Calculated properties

CsMg4Sb3 (cesium magnesium antimonide) [P4/mmm], at 2 gigapascals by HSE06 -> lowest optical phonon frequency at Γ (imaginary shown as negative) 51.13 cm⁻¹
Yb-Hg-Sn compound YbHgSn [P63mc], biaxial ε_∥ = +1%, (0001) plane by MACE-MPA-0 (machine-learned potential) (remark: without LO-TO splitting) -> ω_max(Γ) 126 cm⁻¹